First-principles data

reaction MoO2F2(g) + SiH4(g) → MoO2(SiH3)F(g) + HF(g); transition-state theory with Eckart tunneling on CCSD(T)//ωB97X-D3(BJ) (remark: not checked against measurements; its basis overbinds saddles with such heavy atoms, so the barrier is probably too low); decadic logarithm of the reaction rate constant in cm³ per molecule per second at 100 °C in the high-pressure limit: -35.5; decadic logarithm of the reaction rate constant in cm³ per molecule per second at 200 °C in the high-pressure limit: -30.6; decadic logarithm of the reaction rate constant in cm³ per molecule per second at 300 °C in the high-pressure limit: -27.4; decadic logarithm of the reaction rate constant in cm³ per molecule per second at 400 °C in the high-pressure limit: -25.1
the gas-phase reaction Si(OCH3)3(CH2CH2CH3) + cyclo[CH2SiH2CH2SiH2] → Si(OCH3)2(CH2CH2CH3)(CH2SiH2CH2SiH2OCH3), second reactant: a molecular model of a carbosilane ring of two Si; surface modeled: a low-k organosilicate; transition-state theory with Eckart tunneling on ωB97M-V//ωB97X-D3(BJ) (remark: not checked against measurements); decadic logarithm of the reaction rate constant in cm³ per molecule per second at 100 °C in the high-pressure limit: -37.8; decadic logarithm of the reaction rate constant in cm³ per molecule per second at 200 °C in the high-pressure limit: -33.4; decadic logarithm of the reaction rate constant in cm³ per molecule per second at 300 °C in the high-pressure limit: -30.4; decadic logarithm of the reaction rate constant in cm³ per molecule per second at 400 °C in the high-pressure limit: -28.3
gas-phase ligand exchange NiCp2 + AlCl3 → NiCpCl + AlCpCl2; transition-state theory with Eckart tunneling on PW6B95-D3(BJ)//ωB97X-D3(BJ) (remark: not checked against measurements; in ωB97M-V at 300 °C it's limited by the products' separation, so only an upper bound; overstated, as the saddle lies below the reactants); decadic logarithm of the reaction rate constant in cm³ per molecule per second at 100 °C in the high-pressure limit: -15.5; decadic logarithm of the reaction rate constant in cm³ per molecule per second at 200 °C in the high-pressure limit: -13.9; decadic logarithm of the reaction rate constant in cm³ per molecule per second at 300 °C in the high-pressure limit: -13.0; decadic logarithm of the reaction rate constant in cm³ per molecule per second at 400 °C in the high-pressure limit: -12.7
gas-phase reaction between WO2Cl2 and SiH4 yielding the addition product WO(SiH3)(OH)Cl2; transition-state theory with Eckart tunneling on PBE0-D3(BJ)//ωB97X-D3(BJ) (remark: not checked against measurements; may be far slower at low pressure); decadic logarithm of the reaction rate constant in cm³ per molecule per second at 100 °C in the high-pressure limit: -33.0; decadic logarithm of the reaction rate constant in cm³ per molecule per second at 200 °C in the high-pressure limit: -28.9; decadic logarithm of the reaction rate constant in cm³ per molecule per second at 300 °C in the high-pressure limit: -26.2; decadic logarithm of the reaction rate constant in cm³ per molecule per second at 400 °C in the high-pressure limit: -24.1
the gas-phase abstraction NbBr5 + H → NbBr4 + HBr; transition-state theory with Eckart tunneling on r²SCAN-D4//ωB97X-D3(BJ) (remark: not checked against measurements); decadic logarithm of the reaction rate constant in cm³ per molecule per second at 100 °C in the high-pressure limit: -8.8; decadic logarithm of the reaction rate constant in cm³ per molecule per second at 200 °C in the high-pressure limit: -8.9; decadic logarithm of the reaction rate constant in cm³ per molecule per second at 300 °C in the high-pressure limit: -8.9; decadic logarithm of the reaction rate constant in cm³ per molecule per second at 400 °C in the high-pressure limit: -9.0
gas-phase abstraction from NiCl2 by atomic hydrogen to form NiCl and HCl; transition-state theory with Eckart tunneling on PBE0-D3(BJ)//ωB97X-D3(BJ) (remark: not checked against measurements; in ωB97M-V at 300 °C it's limited by collisions, so only an upper bound; overstated, as the saddle lies below the reactants); decadic logarithm of the reaction rate constant in cm³ per molecule per second at 100 °C in the high-pressure limit: -8.7; decadic logarithm of the reaction rate constant in cm³ per molecule per second at 200 °C in the high-pressure limit: -8.6; decadic logarithm of the reaction rate constant in cm³ per molecule per second at 300 °C in the high-pressure limit: -8.6; decadic logarithm of the reaction rate constant in cm³ per molecule per second at 400 °C in the high-pressure limit: -8.5
gas-phase reaction Hf(CH3)2Cp2 + Si(OH)(OSiH3)3 → Hf(OSi(OSiH3)3)(CH3)Cp2 + CH4, second reactant: a molecular model of a lone silanol; surface modeled: silica; transition-state theory with Eckart tunneling on r²SCAN-D4//ωB97X-D3(BJ) (remark: not checked against measurements; overstated, as the saddle lies below the reactants); decadic logarithm of the reaction rate constant in cm³ per molecule per second at 100 °C in the high-pressure limit: -18.5; decadic logarithm of the reaction rate constant in cm³ per molecule per second at 200 °C in the high-pressure limit: -18.5; decadic logarithm of the reaction rate constant in cm³ per molecule per second at 300 °C in the high-pressure limit: -18.4; decadic logarithm of the reaction rate constant in cm³ per molecule per second at 400 °C in the high-pressure limit: -18.4
vapor-phase conversion of MoO2I2 and Si2H6 into MoH(O)2I and SiH3SiH2I by exchange of ligands; transition-state theory with Eckart tunneling on PBE0-D3(BJ)//ωB97X-D3(BJ) (remark: not checked against measurements); decadic logarithm of the reaction rate constant in cm³ per molecule per second at 100 °C in the high-pressure limit: -28.7; decadic logarithm of the reaction rate constant in cm³ per molecule per second at 200 °C in the high-pressure limit: -25.7; decadic logarithm of the reaction rate constant in cm³ per molecule per second at 300 °C in the high-pressure limit: -23.8; decadic logarithm of the reaction rate constant in cm³ per molecule per second at 400 °C in the high-pressure limit: -22.4
reaction Ta(CH3)3Cl2(g) + SiH4(g) → Ta(SiH3)(CH3)3Cl(g) + HCl(g); transition-state theory with Eckart tunneling on r²SCAN-D4//ωB97X-D3(BJ) (remark: not checked against measurements); decadic logarithm of the reaction rate constant in cm³ per molecule per second at 100 °C in the high-pressure limit: -39.2; decadic logarithm of the reaction rate constant in cm³ per molecule per second at 200 °C in the high-pressure limit: -33.5; decadic logarithm of the reaction rate constant in cm³ per molecule per second at 300 °C in the high-pressure limit: -29.8; decadic logarithm of the reaction rate constant in cm³ per molecule per second at 400 °C in the high-pressure limit: -27.1
formation of Ti(N(CH3)2)F3 and SiH3F from TiF4 and SiH3N(CH3)2 by gas-phase ligand exchange; transition-state theory with Eckart tunneling on r²SCAN-D4//ωB97X-D3(BJ) (remark: not checked against measurements; overstated, as the saddle lies below the reactants); decadic logarithm of the reaction rate constant in cm³ per molecule per second at 100 °C in the high-pressure limit: -15.4; decadic logarithm of the reaction rate constant in cm³ per molecule per second at 200 °C in the high-pressure limit: -15.3; decadic logarithm of the reaction rate constant in cm³ per molecule per second at 300 °C in the high-pressure limit: -15.3; decadic logarithm of the reaction rate constant in cm³ per molecule per second at 400 °C in the high-pressure limit: -15.2
the gas-phase ligand exchange Co(tmeda)Cl2 + Si2H6 → CoH(tmeda)Cl + SiH3SiH2Cl, tmeda: tetramethylethylenediamine; transition-state theory with Eckart tunneling on ωB97M-V//ωB97X-D3(BJ) (remark: not checked against measurements); decadic logarithm of the reaction rate constant in cm³ per molecule per second at 100 °C in the high-pressure limit: -29.0; decadic logarithm of the reaction rate constant in cm³ per molecule per second at 200 °C in the high-pressure limit: -26.1; decadic logarithm of the reaction rate constant in cm³ per molecule per second at 300 °C in the high-pressure limit: -24.1; decadic logarithm of the reaction rate constant in cm³ per molecule per second at 400 °C in the high-pressure limit: -22.8
the gas-phase reaction Si(OCH3)3(CH2CH2CH3) + Si(NH2)4 → Si(NH2)3(NHSi(OCH3)2(CH2CH2CH3)) + CH3OH, second reactant: a molecular model of an amino group; surface modeled: silicon nitride; transition-state theory with Eckart tunneling on PBE0-D3(BJ)//ωB97X-D3(BJ) (remark: not checked against measurements); decadic logarithm of the reaction rate constant in cm³ per molecule per second at 100 °C in the high-pressure limit: -30.4; decadic logarithm of the reaction rate constant in cm³ per molecule per second at 200 °C in the high-pressure limit: -27.5; decadic logarithm of the reaction rate constant in cm³ per molecule per second at 300 °C in the high-pressure limit: -25.6; decadic logarithm of the reaction rate constant in cm³ per molecule per second at 400 °C in the high-pressure limit: -24.2
gas-phase abstraction from MoOCl3 by atomic hydrogen to form MoOCl2 and HCl; transition-state theory with Eckart tunneling on PBE0-D3(BJ)//ωB97X-D3(BJ) (remark: not checked against measurements); decadic logarithm of the reaction rate constant in cm³ per molecule per second at 100 °C in the high-pressure limit: -11.8; decadic logarithm of the reaction rate constant in cm³ per molecule per second at 200 °C in the high-pressure limit: -11.6; decadic logarithm of the reaction rate constant in cm³ per molecule per second at 300 °C in the high-pressure limit: -11.3; decadic logarithm of the reaction rate constant in cm³ per molecule per second at 400 °C in the high-pressure limit: -11.2
reaction Al(CH3)3(g) + SiHCl3(g) → Al(SiCl3)(CH3)2(g) + CH4(g); transition-state theory with Eckart tunneling on PBE0-D3(BJ)//ωB97X-D3(BJ) (remark: not checked against measurements); decadic logarithm of the reaction rate constant in cm³ per molecule per second at 100 °C in the high-pressure limit: -26.9; decadic logarithm of the reaction rate constant in cm³ per molecule per second at 200 °C in the high-pressure limit: -24.4; decadic logarithm of the reaction rate constant in cm³ per molecule per second at 300 °C in the high-pressure limit: -22.6; decadic logarithm of the reaction rate constant in cm³ per molecule per second at 400 °C in the high-pressure limit: -21.4
gas-phase proton-transfer reaction RuF5 + N2H4 → Ru(NH2NH)F4 + HF; transition-state theory with Eckart tunneling on PW6B95-D3(BJ)//ωB97X-D3(BJ) (remark: the same calculation in ωB97M-V missed its lab check on rates; in ωB97M-V at 300 °C it's limited by collisions, so only an upper bound; needs a change of spin, so may be far slower; overstated, as the saddle lies below the reactants); log₁₀(k∞/cm³ molecule⁻¹ s⁻¹) at 100 °C for the quartet pathway: -9.4; log₁₀(k∞/cm³ molecule⁻¹ s⁻¹) at 200 °C for the quartet pathway: -9.3; log₁₀(k∞/cm³ molecule⁻¹ s⁻¹) at 300 °C for the quartet pathway: -9.3; log₁₀(k∞/cm³ molecule⁻¹ s⁻¹) at 400 °C for the quartet pathway: -9.2
reaction IrCl3(g) + Si2H6(g) → Ir(SiH3)Cl2(g) + SiH3Cl(g); transition-state theory with Eckart tunneling on PW6B95-D3(BJ)//ωB97X-D3(BJ) (remark: not checked against measurements; overstated, as the saddle lies below the reactants; strong spin-orbit coupling is left out); decadic logarithm of the reaction rate constant in cm³ per molecule per second at 100 °C in the high-pressure limit: -9.5; decadic logarithm of the reaction rate constant in cm³ per molecule per second at 200 °C in the high-pressure limit: -9.7; decadic logarithm of the reaction rate constant in cm³ per molecule per second at 300 °C in the high-pressure limit: -10.4; decadic logarithm of the reaction rate constant in cm³ per molecule per second at 400 °C in the high-pressure limit: -10.9